Formula & Space group & System & Theory & Remark & Result \\
\hline
monoclinic Mg$_2$HgSeSTe & #8 & - & HSE06 hybrid DFT & - & electron effective mass m* 0.14 m₀ \\
cubic Sr$_2$FeNbO$_6$ (strontium iron niobium oxide) & #225 & nickel at the iron position (Ni$_\text{Fe}$), 1/4 substitution & DFT (PBEsol) & not the ground state; doubtful: the moment doesn't fit the electron count, so bands are partly filled on this k-mesh & density of states within about 0.4 eV of the Fermi energy 0.335 states/eV per atom; near-E$_F$ spin polarization -12.74 %; net spin magnetisation per cell 12.76 Bohr magnetons; maximum spin magnetic moment on a single atom 2.981 Bohr magnetons \\